Simulation summary

Pca2_1 Hf0.5Zr0.5O2 (110) slab in vacuum (4 cation layers), polar axis c, Hf and Zr in alternate planes, bare by r²SCAN+rVV10 (remark: not checked against measurements; it may have no barrier to the lower form; only metastable) => surface energy (mean of both faces) 1.88 J/m2, energy relative to the bulk monoclinic (P21/c) phase 1118.0 meV per cation, energy above the lowest structure found for this film 25 meV per cation, magnitude of the difference between its faces' vacuum levels 0.00 eV